First-principles data

With r2SCAN+rVV10, we obtain for the etch step (*O)3SiCl + HF(g) + H2O(g) → (*O)3SiF + HCl(g) + H2O(g) (HF replacing Cl, with H2O as the proton's relay) on α-cristobalite SiO2(101) with 4.9 Cl per nm² (1.63 nm² cell) (remark: this method missed its lab check on barriers; a higher saddle may lie on the way) an activation energy from the adsorbed state of 0.79 eV, a transition-state energy relative to the separated reactants of -0.09 eV and a ΔE‡_rev (adsorbed products → TS) of 1.13 eV.
Calculations on the etch step (*Si)2(*SiCl)SiCl + Br2(g) → (*Si)2SiBrCl + *SiBrCl (Br2 breaking the Si-Si dimer bond) on Si(100)-2×1 with the dangling bond of every dimer atom saturated by one Cl (1.18 nm² cell) with rev-vdW-DF2//r2SCAN+rVV10 (remark: r2SCAN+rVV10 missed its lab check on barriers; a lower path may exist) yield an activation energy from the adsorbed state of 0.56 eV, a transition-state energy relative to the separated reactants of 0.35 eV and an overall energy barrier (largest rise from any state to a later one) of 0.56 eV.
With rev-vdW-DF2//r2SCAN+rVV10, we obtain for the reaction Si2H6(g) → Si2H5* + H* (dissociative adsorption) at the two atoms of one dimer (bare Ge and bare Ge) on clean Si(001)-2×1 (2.36 nm² cell) (remark: r2SCAN+rVV10 missed its lab check on barriers) an activation energy from the adsorbed state of 0.63 eV, a transition-state energy relative to the separated reactants of 0.05 eV, a reverse barrier of 1.65 eV and an overall energy barrier (largest rise from any state to a later one) of 0.63 eV.
With RPBE//r2SCAN+rVV10, we obtain for the reaction Hf(NMe2)4 → Hf(NMe2)3* + NMe2* (dissociative adsorption) on adsorbate-free β-Si3N4(0001) (1.50 nm² cell) (remark: r2SCAN+rVV10 missed its lab check on barriers; a higher saddle may lie on the way; the saddle may be that of another motion) an activation energy from the adsorbed state of 0.67 eV and a transition-state energy relative to the separated reactants of -1.86 eV.